| crystal | symmetry | case | theory | remark | result |
|---|---|---|---|---|---|
| In₃O₆Sc | R3, no. 146 | ε_biax = -0.8% in the (0001) plane | PBE | - | energy relative to the unstrained cell 1.660 meV/atom; mean in-plane stress, positive in tension -2.466 GPa |
| Br₃Cl₃Cs₂Pb₂ | R3̄m, no. 166 | +2% biaxial strain parallel to (0001), zero out-of-plane strain | rev-vdW-DF2 | - | energy relative to the unstrained cell 4.386 meV/atom; mean in-plane stress, positive in tension 0.839 GPa |
| FeB-type PtY | - | ε_[001] = +1.2%, uniaxial | PET-MAD-S 1.6 (machine-learned potential) | - | energy relative to the unstrained cell 0.774 meV/atom; uniaxial stress, positive in tension 0.904 GPa |
| Al₃GaN₄ | R3̄m, no. 166 | ε_biax = +1.5% in the (112̄0) plane | PBE | - | energy relative to the unstrained cell 7.160 meV/atom; mean in-plane stress, positive in tension 8.677 GPa |
| zinc-blende GeSi | - | ε_biax = +2.4% in the (110) plane | Tersoff (force field) | - | energy relative to the unstrained cell 13.87 meV/atom; mean in-plane stress, positive in tension 4.187 GPa |
| Al₂LuO₆Y | P3̄m1, no. 164 | ε_biax = -1% in the (0001) plane | MACE-MPA-0 (machine-learned potential) | - | energy relative to the unstrained cell 1.562 meV/atom; mean in-plane stress, positive in tension -2.156 GPa |
| IrPt₃Si₄ | Pm, no. 6 | -2.25% biaxial strain parallel to (001), zero out-of-plane strain | MACE-MPA-0 (machine-learned potential) | - | energy relative to the unstrained cell 23.43 meV/atom; mean in-plane stress, positive in tension -11.90 GPa |
| IrSi | P2₁3, no. 198 | ε_[001] = +1%, uniaxial | PBEsol | - | energy relative to the unstrained cell 0.973 meV/atom; uniaxial stress, positive in tension 2.395 GPa |
| In2SeS | R3m | +1.5% uniaxial strain along [0001], other dimensions held | LDA | - | energy relative to the unstrained cell 0.233 meV/atom; uniaxial stress, positive in tension 0.512 GPa |
| Al₂InN₃ | P3m1, no. 156 | -4.5% biaxial strain parallel to (0001), zero out-of-plane strain | PET-OMat-S (machine-learned potential) | - | energy relative to the unstrained cell 67.29 meV/atom; mean in-plane stress, positive in tension -21.48 GPa |
| t-HfO₂ | - | ε_biax = -0.5% in the (001) plane | PET-MAD-S 1.6+D3(BJ) (machine-learned potential) | - | energy relative to the unstrained cell 1.063 meV/atom; mean in-plane stress, positive in tension -3.116 GPa |
| Cd₂SSe | P4/mmm, no. 123 | ε_[001] = -0.8%, uniaxial | PBEsol+SOC | - | energy relative to the unstrained cell 0.473 meV/atom; uniaxial stress, positive in tension -0.895 GPa |
| Mo2SSe3 | P2/m | +4.5% shear strain between [010] and [001] | PBE+D3(BJ) | - | energy relative to the unstrained cell 2.601 meV/atom; shear stress 0.908 GPa |
| Ag₂Si₂Sr | I4/mmm, no. 139 | ε_biax = +2% in the (001) plane | PBEsol | doubtful | energy relative to the unstrained cell 5.486 meV/atom |
| Ti3AlC2 | P63/mmc | +0.75% biaxial strain in the (0001) plane | PET-OMat-S (machine-learned potential) | - | energy relative to the unstrained cell 1.624 meV/atom; mean in-plane stress, positive in tension 2.679 GPa |
| half-Heusler HfNiSi | - | ε_biax = -1.5% in the (001) plane | PET-OMat-S (machine-learned potential) | - | energy relative to the unstrained cell 7.599 meV/atom; mean in-plane stress, positive in tension -5.158 GPa |